Relaxed structures from a DFT study of interstitial F at the coincidence interface of Al-terminated θ-CuAl2(001) with N-terminated WC-type TaN(0001)

They can include metastable forms and reference structures, such as a clean host or a free molecule. Learned potentials proposed many of the starting structures, and made any amorphous part.

A periodic cell (Al70Cu35N60Ta45), relaxed in r2SCAN with the first 48 atoms held:
210
Lattice="6.0007 6.0007 0 -12.0015 6.0007 0 1.5852 -1.3009 23.6396" pbc="T T T"
Al -7.888 7.92 0.048
Al -6.101 5.564 0.121
Cu -2.649 1.955 0.207
Cu -4.348 3.861 0.344
Cu -5.014 10.534 0.313
Cu 1.982 3.506 0.373
Ta 2.414 3.296 19.545
Ta -8.792 6.501 19.523
Ta 0.441 1.294 19.583
Ta -2.379 2.1 19.61
Ta -5.167 2.895 19.628
Ta -8.007 3.704 19.608
Ta -0.363 4.107 19.622
Ta 4.445 5.267 19.611
Ta -6.003 5.741 19.588
Ta 1.62 6.073 19.624
Ta -3.972 7.672 19.572
Ta -6.811 8.509 19.629
Ta -4.737 10.483 19.587
Ta -3.17 4.881 19.679
Ta -1.151 6.881 19.659
N 3.539 2.09 20.931
N -4.884 4.519 20.934
N -5.588 7.357 20.91
N 1.65 0.088 20.95
N -1.157 0.886 21.026
N -3.944 1.644 20.988
N 0.851 2.896 20.973
N -1.916 3.66 20.967
N 5.71 4.121 21.015
N 2.834 4.846 21.013
N -7.643 5.353 20.952
N 0.045 5.705 20.963
N -2.757 6.54 20.968
N -3.585 9.213 20.992
N -0.752 8.518 21.182
Al 0.135 -0.305 21.998
Al -0.708 2.571 22.012
Al -6.489 4.3 21.966
Al 3.184 6.413 22.008
Al -2.411 8.03 22.04
Al -5.239 8.851 21.987
Al 2.431 3.262 22.124
Cu -4.394 6.072 22.137
Al -8.789 6.513 22.086
Al 0.871 7.958 22.419
Cu -2.256 4.601 22.759
Al 0.235 5.35 22.809
Cu -0.268 2.601 0.237
Cu 0.583 7.697 0.605
Cu 4.337 4.396 0.697
Cu -1.965 4.687 0.665
Cu -8.521 5.168 0.703
Cu -5.39 7.986 0.738
Al -10.367 6.83 1.022
Al 2.297 5.919 1.395
Al -3.911 6.043 1.702
Al -3.271 8.937 1.66
Al -1.066 0.709 1.778
Al -1.295 6.947 2.043
Al 0.158 4.272 2.136
Al -5.963 3.793 2.223
Al -3.095 2.743 2.325
Al -7.174 6.743 2.301
Al -8.899 8.753 2.416
Al -5.975 9.89 2.424
Cu 0.809 1.925 3.046
Cu -8.108 4.625 3.119
Cu -2.127 4.857 3.123
Cu 0.844 7.591 3.143
Cu 3.914 4.869 3.204
Cu -5.086 7.705 3.179
Al -9.24 6.728 4.264
Al -1.167 2.748 4.359
Al -4.257 3.818 4.442
Al 5.917 5.792 4.424
Al -3.099 6.818 4.397
Al 2.894 6.779 4.41
Al -4.15 9.801 4.391
Al -6.1 5.677 4.492
Al -0.102 5.71 4.546
Al -1.187 8.676 4.469
Al 1.794 3.86 4.571
Al -7.274 8.671 4.556
Cu -8.198 4.799 5.525
Cu -2.169 4.777 5.521
Cu 0.83 1.771 5.605
Cu -5.146 7.791 5.555
Cu 3.888 4.795 5.686
Cu 0.84 7.73 5.657
Al -3.095 2.772 6.577
Al -4.218 5.705 6.681
Al -10.205 5.822 6.711
Al -1.198 0.855 6.761
Al -0.143 3.709 6.807
Al -6.21 3.82 6.755
Al -1.258 6.773 6.806
Al -7.206 6.851 6.773
Al -3.143 8.787 6.752
Al -6.176 9.79 6.791
Al 2.825 2.761 6.886
Al 1.894 5.614 6.853
Cu -2.117 4.695 7.991
Cu -8.261 4.8 7.97
Cu -5.093 7.804 7.979
Al 0.933 7.732 8.194
Cu -4.369 4.008 8.642
Al 0.491 1.497 8.901
Al 4.184 5.161 8.865
Al -2.319 2.201 9.002
Al -8.838 6.893 9.027
Al -4.941 10.608 8.955
Al -6.138 5.748 9.075
Al -3.359 6.468 9.097
Cu -6.756 3.207 9.198
Cu -6.999 8.722 9.166
Cu 2.37 3.295 9.285
Cu -0.216 3.944 9.312
Cu 1.786 5.838 9.328
Cu -0.907 6.564 9.318
Cu -3.231 8.934 9.286
Al 4.007 3.69 11.233
Al -9.175 4.878 11.169
Al 5.981 5.743 11.192
Al -7.181 6.916 11.232
Al 0.518 7.233 11.243
Al -2.227 7.971 11.211
Al -5.161 8.907 11.167
Al 2.006 1.71 11.273
Al -0.829 2.551 11.285
Al -6.305 4.099 11.335
Al 1.241 4.469 11.273
Al -1.521 5.203 11.262
Al 3.169 6.551 11.262
Al -4.386 6.021 11.366
N -1.182 0.898 12.309
N -7.596 5.283 12.298
N -10.38 6.086 12.305
N -5.562 7.319 12.287
N -8.366 8.084 12.334
N -0.743 8.465 12.344
N -3.567 9.29 12.331
N -6.369 10.102 12.294
N 0.837 2.874 12.364
N -1.912 3.71 12.403
N -4.826 4.537 12.415
N 2.85 4.873 12.355
N 0.049 5.671 12.389
N -2.746 6.474 12.354
N 2.01 7.628 12.394
Ta 0.42 1.288 13.801
Ta -2.392 2.108 13.772
Ta -5.152 2.887 13.78
Ta 2.437 3.284 13.812
Ta -0.362 4.087 13.832
Ta -3.169 4.872 13.785
Ta 4.43 5.296 13.797
Ta -5.985 5.702 13.808
Ta 1.635 6.079 13.826
Ta -8.778 6.485 13.786
Ta -1.162 6.883 13.825
Ta -3.965 7.698 13.793
Ta -6.766 8.499 13.786
Ta -1.977 9.685 13.792
Ta -4.774 10.494 13.778
N 1.622 0.088 15.223
N -1.181 0.896 15.235
N -3.975 1.695 15.242
N 3.632 2.091 15.224
N 0.827 2.885 15.245
N -1.979 3.694 15.245
N 5.629 4.095 15.226
N -4.776 4.495 15.236
N 2.836 4.892 15.245
N -7.581 5.287 15.23
N -2.774 6.488 15.246
N -5.571 7.302 15.232
N -0.769 8.494 15.243
N -3.573 9.293 15.227
N 0.024 5.697 15.268
Ta 0.423 1.288 16.688
Ta -2.374 2.092 16.703
Ta -5.173 2.892 16.709
Ta 2.43 3.292 16.687
Ta -7.967 3.684 16.696
Ta -0.375 4.092 16.715
Ta -3.173 4.89 16.717
Ta 4.433 5.293 16.697
Ta -5.971 5.691 16.695
Ta 1.63 6.095 16.714
Ta -8.773 6.487 16.671
Ta -1.17 6.891 16.722
Ta -3.968 7.685 16.692
Ta -6.769 8.494 16.69
Ta -4.771 10.487 16.685
N 1.615 0.093 18.1
N -1.176 0.891 18.123
N -3.977 1.7 18.145
N 3.624 2.099 18.097
N 0.821 2.889 18.112
N 5.629 4.094 18.126
N 2.836 4.898 18.125
N -7.58 5.293 18.11
N 0.025 5.7 18.15
N -5.589 7.307 18.111
N -0.772 8.499 18.148
N -3.571 9.29 18.115
N -1.982 3.697 18.152
N -4.777 4.497 18.15
N -2.765 6.478 18.151

A slab (Al70Cu35FN60Ta45), relaxed in r2SCAN with the first 48 atoms held:
211
Lattice="6.0007 6.0007 0 -12.0015 6.0007 0 0 0 35.67" pbc="T T F"
Ta 0.441 1.294 13.439
Ta 2.414 3.296 13.401
Ta -6.003 5.741 13.444
Ta -8.792 6.501 13.379
Ta -3.972 7.672 13.428
Ta -4.737 10.483 13.443
Ta -2.379 2.1 13.466
Ta -5.167 2.895 13.484
Ta -0.363 4.107 13.478
Ta -3.17 4.881 13.535
Ta 4.445 5.267 13.467
Ta 1.62 6.073 13.479
Ta -1.151 6.881 13.515
Ta -6.811 8.509 13.485
Ta -2.006 9.705 13.464
N 0.851 2.896 14.829
N -1.916 3.66 14.823
N -4.884 4.519 14.79
N -7.643 5.353 14.808
N 0.045 5.705 14.819
N -10.351 6.089 14.806
N -2.757 6.54 14.824
N -5.588 7.357 14.766
N 2.057 7.645 14.844
N -8.462 8.091 14.787
N -3.585 9.213 14.848
N -1.157 0.886 14.882
N 2.834 4.846 14.869
N -6.291 10.122 14.871
N -0.752 8.518 15.038
Al -6.489 4.3 15.822
Al -5.239 8.851 15.843
Al -0.708 2.571 15.868
Al 3.184 6.413 15.864
Al -8.789 6.513 15.942
Al -2.411 8.03 15.896
Al -5.866 11.696 15.854
Al 2.431 3.262 15.98
Cu -4.394 6.072 15.993
Al 0.871 7.958 16.275
Cu -2.256 4.601 16.615
Al 0.235 5.35 16.665
Al -6.303 6.619 17.544
Al -4.516 4.263 17.617
Cu -1.063 0.654 17.703
Cu -2.762 2.56 17.84
Cu -3.429 9.233 17.809
Cu -8.434 8.206 17.868
F 2.382 3.35 3.674
Ta 2.377 3.345 5.542
N 0.724 2.952 6.363
N 2.767 4.993 6.372
N -8.427 8.15 6.391
N -7.703 5.381 6.548
N 0.013 5.707 6.546
N -10.446 6.221 6.482
N -3.67 9.391 6.524
N -6.504 10.165 6.489
N -1.164 0.881 6.59
N -1.998 3.756 6.584
N -4.853 4.573 6.572
N -2.838 6.556 6.561
N -5.663 7.422 6.55
N 1.963 7.717 6.583
N -0.836 8.555 6.559
Ta -4.854 10.573 7.463
Ta 0.415 1.421 7.601
Ta -2.382 2.099 7.633
Ta -5.176 2.901 7.622
Ta -0.36 4.072 7.639
Ta -3.181 4.894 7.627
Ta 4.298 5.304 7.611
Ta -6.011 5.73 7.593
Ta 1.648 6.08 7.643
Ta -8.797 6.585 7.59
Ta -1.159 6.879 7.605
Ta -3.988 7.713 7.594
Ta -6.862 8.516 7.601
Ta -1.992 9.707 7.594
N -7.555 5.27 9.148
N -10.376 6.1 9.094
N -3.546 9.266 9.146
N -6.384 10.093 9.104
N -1.193 0.908 9.167
N 0.723 2.899 9.165
N -1.988 3.701 9.185
N -4.762 4.483 9.178
N 2.823 4.997 9.173
N 0.021 5.701 9.158
N -2.762 6.481 9.173
N -5.556 7.279 9.151
N 2.02 7.706 9.184
N -8.307 8.03 9.154
N -0.763 8.483 9.169
Ta 2.424 3.296 10.429
Ta 0.416 1.297 10.545
Ta -8.767 6.484 10.528
Ta -6.768 8.487 10.55
Ta -4.771 10.487 10.523
Ta -2.379 2.098 10.594
Ta -5.173 2.892 10.593
Ta -0.38 4.092 10.58
Ta -3.173 4.89 10.6
Ta 4.424 5.3 10.559
Ta -5.966 5.686 10.566
Ta 1.629 6.099 10.582
Ta -1.171 6.892 10.592
Ta -3.966 7.683 10.56
Ta -1.966 9.683 10.563
N -1.176 0.891 12.001
N 0.829 2.893 11.964
N -1.982 3.701 12.036
N -4.779 4.498 12.034
N 2.833 4.891 11.979
N -7.579 5.292 11.986
N 0.023 5.703 12.03
N -10.387 6.089 11.966
N -2.763 6.482 12.031
N -5.59 7.309 11.988
N 2.019 7.701 12.029
N -8.382 8.105 11.95
N -0.777 8.498 12.029
N -3.574 9.293 11.984
N -6.369 10.095 11.996
Cu -10.683 7.287 17.73
Cu 2.156 6.4 18.083
Cu -0.39 3.393 18.165
Cu -6.929 3.864 18.215
Cu -3.796 6.685 18.246
Cu -6.061 9.1 18.195
Al -8.784 5.526 18.518
Al 3.88 4.616 18.901
Al -2.346 4.731 19.226
Al -1.69 7.653 19.212
Al -5.49 11.426 19.323
Al 0.283 5.656 19.524
Al 1.732 2.97 19.606
Al -4.429 2.521 19.698
Al -1.483 1.479 19.81
Al -5.573 5.444 19.808
Al -7.305 7.455 19.907
Al -4.364 8.605 19.931
Cu -0.536 3.577 20.627
Cu 2.427 6.345 20.593
Cu -9.588 6.633 20.552
Cu -6.538 3.36 20.675
Cu -3.495 6.409 20.709
Cu -6.489 9.559 20.721
Al -7.613 5.447 21.804
Al 4.492 5.513 21.82
Al 0.427 1.465 21.864
Al -2.668 2.549 21.906
Al -1.497 5.534 21.904
Al -2.562 8.503 21.926
Al -4.476 10.485 21.931
Al -4.517 4.376 22.011
Al 1.473 4.447 21.973
Al -5.646 7.38 22.039
Al 0.399 7.403 21.956
Al -8.616 8.567 22.029
Cu -0.563 3.485 23.03
Cu -6.582 3.474 23.119
Cu -9.582 6.485 23.128
Cu -3.546 6.47 23.104
Cu 2.402 6.466 23.115
Cu -6.532 9.485 23.238
Al -1.602 1.527 24.065
Al 3.385 4.428 24.119
Al -5.708 11.636 24.134
Al -2.634 4.38 24.179
Al -8.608 4.478 24.195
Al 0.33 5.486 24.225
Al -4.511 8.511 24.247
Al -4.612 2.465 24.334
Al 1.486 2.479 24.333
Al -5.598 5.5 24.302
Al -7.582 7.403 24.327
Al -1.57 7.462 24.287
Cu -0.531 3.426 25.51
Cu -3.566 6.537 25.548
Cu -6.641 3.411 25.589
Al 2.532 6.37 25.825
Al -6.572 9.749 25.984
Cu -2.818 2.719 26.159
Al -10.057 5.928 26.23
Cu -5.765 7.375 26.271
Al -0.757 0.966 26.423
Cu 2.851 4.092 26.493
Al -3.16 9.193 26.486
Al -7.371 5.507 26.582
Al -4.668 4.496 26.738
Al -2.017 5.047 26.723
Cu 0.423 5.397 26.712
Cu -8.267 7.789 26.745
Cu 1.288 2.26 26.826
Cu -1.468 7.409 26.867
Cu 0.992 7.9 27.048
Al -3.712 6.957 28.064
Al -0.49 3.385 28.17
Al -0.758 9.311 28.244
Al 4.55 5.076 28.305
Al -4.777 10.24 28.369
Al -2.684 1.716 28.51
Al -6.537 8.236 28.594
Al 1.848 5.477 28.709
Al 0.569 0.882 28.804
Al 2.726 2.929 28.837
Al -0.836 6.107 28.931
Al -8.681 6.215 28.868
Al -5.847 5.646 29.05
Al -3.147 4.356 29.154

A slab (Al70Cu35N60Ta45), relaxed in r2SCAN with the first 48 atoms held:
210
Lattice="6.0007 6.0007 0 -12.0015 6.0007 0 0 0 35.67" pbc="T T F"
Ta 0.441 1.294 13.439
Ta 2.414 3.296 13.401
Ta -6.003 5.741 13.444
Ta -8.792 6.501 13.379
Ta -3.972 7.672 13.428
Ta -4.737 10.483 13.443
Ta -2.379 2.1 13.466
Ta -5.167 2.895 13.484
Ta -0.363 4.107 13.478
Ta -3.17 4.881 13.535
Ta 4.445 5.267 13.467
Ta 1.62 6.073 13.479
Ta -1.151 6.881 13.515
Ta -6.811 8.509 13.485
Ta -2.006 9.705 13.464
N 0.851 2.896 14.829
N -1.916 3.66 14.823
N -4.884 4.519 14.79
N -7.643 5.353 14.808
N 0.045 5.705 14.819
N -10.351 6.089 14.806
N -2.757 6.54 14.824
N -5.588 7.357 14.766
N 2.057 7.645 14.844
N -8.462 8.091 14.787
N -3.585 9.213 14.848
N -1.157 0.886 14.882
N 2.834 4.846 14.869
N -6.291 10.122 14.871
N -0.752 8.518 15.038
Al -6.489 4.3 15.822
Al -5.239 8.851 15.843
Al -0.708 2.571 15.868
Al 3.184 6.413 15.864
Al -8.789 6.513 15.942
Al -2.411 8.03 15.896
Al -5.866 11.696 15.854
Al 2.431 3.262 15.98
Cu -4.394 6.072 15.993
Al 0.871 7.958 16.275
Cu -2.256 4.601 16.615
Al 0.235 5.35 16.665
Al -6.303 6.619 17.544
Al -4.516 4.263 17.617
Cu -1.063 0.654 17.703
Cu -2.762 2.56 17.84
Cu -3.429 9.233 17.809
Cu -8.434 8.206 17.868
Ta 2.369 3.353 5.587
N 0.729 2.949 6.326
N 2.77 4.989 6.334
N -8.442 8.164 6.372
N -7.693 5.391 6.543
N 0.037 5.684 6.546
N -10.434 6.245 6.487
N -5.674 7.413 6.546
N -3.675 9.395 6.523
N -6.529 10.153 6.494
N -1.2 0.917 6.559
N -1.994 3.752 6.572
N -4.854 4.574 6.568
N -2.831 6.568 6.56
N 1.967 7.712 6.571
N -0.849 8.549 6.557
Ta -4.862 10.581 7.493
Ta 0.391 1.388 7.616
Ta -2.39 2.107 7.625
Ta -5.182 2.894 7.616
Ta -0.368 4.072 7.646
Ta -3.174 4.9 7.621
Ta 4.331 5.327 7.625
Ta -6.006 5.725 7.603
Ta 1.647 6.088 7.649
Ta -8.801 6.572 7.598
Ta -1.148 6.867 7.617
Ta -3.997 7.719 7.584
Ta -6.851 8.52 7.608
Ta -1.998 9.715 7.584
N -7.559 5.27 9.147
N -10.378 6.093 9.106
N -8.31 8.033 9.147
N -3.551 9.271 9.142
N -6.378 10.094 9.115
N -1.183 0.898 9.163
N 0.725 2.896 9.157
N -1.988 3.705 9.184
N -4.764 4.485 9.174
N 2.826 4.995 9.164
N 0.02 5.702 9.162
N -2.761 6.482 9.173
N -5.556 7.282 9.15
N 2.014 7.706 9.182
N -0.764 8.482 9.169
Ta 2.423 3.296 10.427
Ta 0.418 1.297 10.547
Ta -8.768 6.485 10.528
Ta -4.77 10.485 10.53
Ta -2.38 2.099 10.591
Ta -5.175 2.893 10.591
Ta -0.379 4.092 10.579
Ta -3.174 4.891 10.599
Ta 4.424 5.298 10.56
Ta -5.966 5.686 10.566
Ta 1.63 6.099 10.58
Ta -1.172 6.893 10.594
Ta -3.965 7.684 10.558
Ta -6.769 8.487 10.55
Ta -1.966 9.682 10.561
N -1.177 0.892 12
N 0.83 2.893 11.964
N -1.982 3.701 12.034
N -4.779 4.498 12.034
N 2.832 4.891 11.979
N -7.579 5.292 11.986
N 0.023 5.702 12.03
N -10.387 6.09 11.969
N -2.764 6.482 12.031
N -5.59 7.309 11.987
N 2.019 7.701 12.027
N -8.384 8.106 11.95
N -0.777 8.499 12.029
N -3.573 9.292 11.985
N -6.37 10.095 11.998
Cu -10.682 7.284 17.73
Cu 2.154 6.4 18.084
Cu -0.39 3.39 18.165
Cu -6.93 3.859 18.214
Cu -3.799 6.684 18.246
Cu -6.063 9.099 18.195
Al -8.784 5.523 18.518
Al 3.877 4.614 18.899
Al -2.347 4.729 19.226
Al -1.692 7.648 19.212
Al -5.493 11.423 19.323
Al 0.281 5.649 19.523
Al 1.73 2.966 19.608
Al -4.434 2.516 19.696
Al -1.492 1.472 19.81
Al -5.578 5.439 19.808
Al -7.309 7.451 19.907
Al -4.367 8.602 19.93
Cu -0.543 3.569 20.627
Cu 2.42 6.338 20.594
Cu -9.593 6.628 20.552
Cu -6.543 3.355 20.675
Cu -3.5 6.404 20.708
Cu -6.493 9.555 20.72
Al -7.619 5.442 21.804
Al 4.485 5.506 21.821
Al 0.42 1.458 21.863
Al -2.676 2.541 21.907
Al -1.503 5.527 21.904
Al -2.568 8.496 21.926
Al -4.482 10.479 21.932
Al -4.524 4.37 22.01
Al 1.466 4.44 21.975
Al -5.652 7.375 22.037
Al 0.392 7.397 21.955
Al -8.623 8.561 22.028
Cu -0.571 3.477 23.03
Cu -6.589 3.466 23.118
Cu -9.589 6.478 23.127
Cu -3.554 6.463 23.104
Cu 2.394 6.458 23.116
Cu -6.539 9.478 23.238
Al -1.61 1.519 24.065
Al 3.378 4.42 24.12
Al -5.714 11.629 24.133
Al -2.643 4.372 24.178
Al -8.615 4.471 24.194
Al 0.321 5.478 24.227
Al -4.518 8.505 24.246
Al -4.62 2.457 24.335
Al 1.478 2.471 24.334
Al -5.606 5.493 24.3
Al -7.59 7.396 24.325
Al -1.577 7.454 24.287
Cu -0.54 3.417 25.509
Cu -3.575 6.529 25.547
Cu -6.65 3.403 25.589
Al 2.524 6.361 25.825
Al -6.579 9.742 25.984
Cu -2.827 2.71 26.162
Al -10.066 5.92 26.232
Cu -5.776 7.366 26.265
Al -0.766 0.956 26.423
Cu 2.845 4.083 26.495
Al -3.168 9.186 26.485
Al -7.379 5.498 26.582
Al -4.677 4.488 26.735
Al -2.025 5.04 26.72
Cu 0.416 5.383 26.715
Cu -8.277 7.779 26.744
Cu 1.279 2.254 26.828
Cu -1.478 7.401 26.869
Cu 0.982 7.889 27.046
Al -3.723 6.949 28.062
Al -0.506 3.372 28.168
Al -0.767 9.303 28.243
Al 4.543 5.066 28.306
Al -4.784 10.231 28.37
Al -2.696 1.704 28.509
Al -6.542 8.225 28.591
Al 1.841 5.464 28.712
Al 0.563 0.873 28.803
Al 2.72 2.918 28.838
Al -0.844 6.095 28.93
Al -8.687 6.204 28.869
Al -3.157 4.345 29.15
Al -5.854 5.635 29.05

A slab (Al70Cu35FN60Ta45), relaxed in r2SCAN with the first 48 atoms held:
211
Lattice="6.0007 6.0007 0 -12.0015 6.0007 0 0 0 35.67" pbc="T T F"
Ta 0.441 1.294 13.439
Ta 2.414 3.296 13.401
Ta -6.003 5.741 13.444
Ta -8.792 6.501 13.379
Ta -3.972 7.672 13.428
Ta -4.737 10.483 13.443
Ta -2.379 2.1 13.466
Ta -5.167 2.895 13.484
Ta -0.363 4.107 13.478
Ta -3.17 4.881 13.535
Ta 4.445 5.267 13.467
Ta 1.62 6.073 13.479
Ta -1.151 6.881 13.515
Ta -6.811 8.509 13.485
Ta -2.006 9.705 13.464
N 0.851 2.896 14.829
N -1.916 3.66 14.823
N -4.884 4.519 14.79
N -7.643 5.353 14.808
N 0.045 5.705 14.819
N -10.351 6.089 14.806
N -2.757 6.54 14.824
N -5.588 7.357 14.766
N 2.057 7.645 14.844
N -8.462 8.091 14.787
N -3.585 9.213 14.848
N -1.157 0.886 14.882
N 2.834 4.846 14.869
N -6.291 10.122 14.871
N -0.752 8.518 15.038
Al -6.489 4.3 15.822
Al -5.239 8.851 15.843
Al -0.708 2.571 15.868
Al 3.184 6.413 15.864
Al -8.789 6.513 15.942
Al -2.411 8.03 15.896
Al -5.866 11.696 15.854
Al 2.431 3.262 15.98
Cu -4.394 6.072 15.993
Al 0.871 7.958 16.275
Cu -2.256 4.601 16.615
Al 0.235 5.35 16.665
Al -6.303 6.619 17.544
Al -4.516 4.263 17.617
Cu -1.063 0.654 17.703
Cu -2.762 2.56 17.84
Cu -3.429 9.233 17.809
Cu -8.434 8.206 17.868
N -1.25 0.968 6.515
N 0.751 2.969 6.51
N -2.046 3.766 6.535
N -4.841 4.563 6.535
N 2.753 4.971 6.513
N -7.643 5.363 6.508
N -0.045 5.766 6.534
N -10.449 6.167 6.499
N -2.842 6.563 6.536
N -5.645 7.365 6.512
N 1.955 7.767 6.534
N -8.447 8.169 6.498
N -0.841 8.562 6.533
N -3.644 9.365 6.512
N -6.45 10.17 6.506
Ta 0.403 1.316 7.564
Ta -2.394 2.114 7.592
Ta -5.192 2.912 7.6
Ta 2.405 3.318 7.561
Ta -0.393 4.114 7.59
Ta -3.191 4.912 7.605
Ta 4.405 5.317 7.573
Ta -5.994 5.714 7.578
Ta 1.607 6.115 7.591
Ta -8.796 6.516 7.553
Ta -1.191 6.912 7.603
Ta -3.994 7.715 7.579
Ta -6.795 8.516 7.566
Ta -1.993 9.714 7.578
Ta -4.796 10.516 7.564
N -1.177 0.893 9.141
N 0.822 2.896 9.135
N 2.827 4.899 9.14
N -7.568 5.285 9.136
N -10.377 6.09 9.124
N -5.571 7.291 9.14
N -8.372 8.095 9.125
N -3.567 9.287 9.14
N -6.373 10.092 9.134
N -1.975 3.694 9.162
N -4.768 4.488 9.163
N 0.027 5.695 9.162
N -2.765 6.486 9.165
N 2.027 7.694 9.161
N -0.768 8.487 9.162
Ta 0.423 1.292 10.542
Ta 2.426 3.295 10.535
Ta -8.775 6.49 10.525
Ta -6.774 8.494 10.546
Ta -4.773 10.489 10.542
Ta -2.374 2.093 10.571
Ta -5.172 2.892 10.581
Ta -0.375 4.093 10.568
Ta -3.172 4.889 10.588
Ta 4.429 5.293 10.554
Ta -5.972 5.692 10.555
Ta 1.628 6.094 10.569
Ta -1.17 6.891 10.585
Ta -3.97 7.686 10.554
Ta -1.968 9.687 10.557
N -1.175 0.89 11.993
N 0.82 2.891 11.978
N -1.98 3.698 12.025
N -4.779 4.498 12.026
N 2.834 4.899 11.992
N -7.58 5.293 11.98
N 0.025 5.701 12.019
N -10.387 6.095 11.968
N -2.764 6.479 12.026
N -5.59 7.309 11.982
N 2.022 7.7 12.018
N -8.379 8.103 11.964
N -0.774 8.499 12.023
N -3.571 9.29 11.986
N -6.373 10.095 11.997
Cu -10.685 7.266 17.708
Cu 2.152 6.405 18.079
Cu -0.391 3.384 18.166
Cu -6.931 3.867 18.228
Cu -3.783 6.683 18.246
Cu -6.066 9.097 18.193
Al -8.798 5.527 18.523
Al 3.856 4.606 18.905
Al -2.339 4.732 19.229
Al -1.689 7.656 19.241
Al -5.498 11.414 19.332
Al 0.296 5.635 19.517
Al 1.718 2.895 19.604
Al -4.418 2.542 19.717
Al -1.474 1.481 19.814
Al -5.558 5.438 19.82
Al -7.317 7.433 19.907
Al -4.365 8.591 19.93
Cu -0.54 3.566 20.637
Cu 2.432 6.355 20.581
Cu -9.593 6.579 20.595
Cu -6.534 3.358 20.704
Cu -3.485 6.396 20.731
Cu -6.504 9.541 20.711
Al -7.589 5.447 21.833
Al 4.505 5.515 21.81
Al 0.44 1.451 21.896
Al -2.647 2.55 21.926
Al 1.45 4.442 21.904
Al -1.486 5.51 21.929
Al -4.511 4.375 22.032
Al -5.624 7.362 22.034
Al 0.399 7.388 21.952
Al -8.642 8.513 21.999
Al -2.563 8.481 21.963
Al -4.502 10.452 21.96
Cu -0.535 3.457 23.073
Cu 2.42 6.46 23.09
Cu -6.554 3.445 23.154
Cu -9.594 6.434 23.19
Cu -3.531 6.438 23.15
Cu -6.577 9.472 23.23
Al 3.228 4.343 23.984
Al -1.577 1.524 24.101
Al -8.54 4.444 24.186
Al -2.582 4.385 24.22
Al 0.403 5.406 24.22
Al -4.499 8.523 24.218
Al -5.758 11.589 24.165
Al -4.585 2.459 24.302
Al -7.546 7.355 24.258
Al -1.527 7.422 24.324
Al -5.571 5.489 24.384
Al 1.441 2.321 24.465
Cu -6.572 3.43 25.647
Cu -3.592 6.51 25.598
Cu -0.452 3.386 25.664
Al 2.554 6.341 25.771
Al -7.032 9.885 25.947
Cu -2.849 2.714 26.049
Al -9.958 5.827 26.124
Cu -5.829 7.64 26.171
Cu 2.349 3.971 26.257
Al -3.012 9.186 26.45
Al -0.815 0.952 26.542
Cu -8.353 7.787 26.602
Cu 0.34 5.527 26.668
Al -7.249 5.576 26.684
Al -4.618 4.394 26.948
Al -2.039 4.981 26.882
Cu -1.469 7.378 26.852
Cu 1.271 1.948 27.148
Cu 1.037 7.852 27.201
Al -5.153 9.67 27.834
Al -3.901 7.048 27.997
Al -0.155 3.532 28.31
Al -0.767 9.257 28.32
Al -2.705 2.111 28.46
Al 4.631 5.273 28.535
Al 2.912 3.086 28.641
Al 1.955 5.654 28.56
Al -6.72 7.625 28.606
Al -10.624 6.228 28.859
Al -0.694 6.284 28.949
Al -8.122 5.364 29.261
Al -5.412 5.336 29.434
Al -2.821 4.686 29.48
F 5.806 6.021 29.81
